A (211)-oriented surface of cubic magnesium metastannate (Pm3̄m) was studied in DFT (r2SCAN) (remark: perhaps lowered by a distortion), where its surface energy per unit area equals 0.67 J m⁻².

A (100)-oriented surface of half-Heusler BiNiSc (no spin) was studied in DFT (r2SCAN), where its surface energy per unit area equals 1.33 J m⁻².

The (211) surface of WTc2Si (Fm-3m) was studied in DFT (r2SCAN), where its surface energy per unit area equals 2.96 J m⁻².

A (010)-oriented surface of triclinic Ni₇Hf₃ (P1̄) (no spin) was studied in DFT (r2SCAN), where its surface energy per unit area equals 2.42 J m⁻².

Within DFT (r2SCAN), the (210) surface of Ba3MoN4 (Pbca) is found to have a surface energy per unit area of 0.73 J m⁻².

Within r2SCAN+rVV10, a (101̄)-oriented surface of monoclinic Sn₃S₄ (C2/m) is found to have a surface energy per unit area of 0.30 J m⁻².

A (202̄1)-oriented surface of hexagonal Pt₂CaSi (P6₂22) was studied in DFT (r2SCAN), where its surface energy per unit area equals 1.39 J m⁻².

The (21-30) surface of K2LiRuH6 (P-3m1) was studied in DFT (r2SCAN), where its surface energy per unit area equals 0.30 J m⁻².

A (101̄0)-oriented surface of hexagonal Mn₅Si₃ was studied in DFT (r2SCAN), where its surface energy per unit area equals 2.07 J m⁻².

Within DFT (r2SCAN), a (101̄0)-oriented surface of hexagonal ScRbO₂ (P6₃/mmc) is found to have a surface energy per unit area of 0.69 J m⁻².

Within DFT (r2SCAN), the (011) surface of Cs2CoSe2 (Ibam) is found to have a surface energy per unit area of 0.27 J m⁻².

Within DFT (r2SCAN), a (311)-oriented surface of cubic SnMn₃ (Fm3̄m) is found to have a surface energy per unit area of 1.19 J m⁻².

A (101)-oriented surface of tetragonal PtPdCeGe₂ (P4/nmm) was studied in DFT (r2SCAN), where its surface energy per unit area equals 1.25 J m⁻².

The (120) surface of Ag3AsSe4 (Pmn21) was studied in DFT (r2SCAN) (remark: perhaps lowered by a distortion), where its surface energy per unit area equals 0.19 J m⁻².

Within r2SCAN+rVV10, a (203̄)-oriented surface of monoclinic Te₃Se (C2/m) is found to have a surface energy per unit area of 0.28 J m⁻².

Within r2SCAN+D4, a (131)-oriented surface of monoclinic Freon 116 (C2/m) is found to have a surface energy per unit area of 0.07 J m⁻².

A (111)-oriented surface of tetragonal Al₂CoMn (I4/mmm) was studied in DFT (r2SCAN), where its surface energy per unit area equals 1.91 J m⁻².

Within DFT (r2SCAN), the (10-10) surface of Ta2AlC MAX phase (P63/mmc) is found to have a surface energy per unit area of 2.25 J m⁻².

Within DFT (r2SCAN), a (010)-oriented surface of monoclinic AlK₂CsO₃ (C2/m) is found to have a surface energy per unit area of 0.44 J m⁻².

Within DFT (r2SCAN), a (331)-oriented surface of half-Heusler PtTiGe (F4̄3m) (remark: may be polar) is found to have a surface energy per unit area of 2.09 J m⁻².

The (001) surface of La3Ni2In7 (Cmmm) (no spin) was studied in DFT (r2SCAN), where its surface energy per unit area equals 0.99 J m⁻².

Within DFT (r2SCAN), the (10-17) surface of ThUC2 (R-3m) is found to have a surface energy per unit area of 1.46 J m⁻².

The (101) surface of chalcopyrite CdSnAs2 (I-42d) was studied in DFT (r2SCAN), where its surface energy per unit area equals 0.57 J m⁻².

Within r2SCAN+rVV10, a (331̄)-oriented surface of monoclinic Be₂MgSe₃ (Cc) is found to have a surface energy per unit area of 0.63 J m⁻².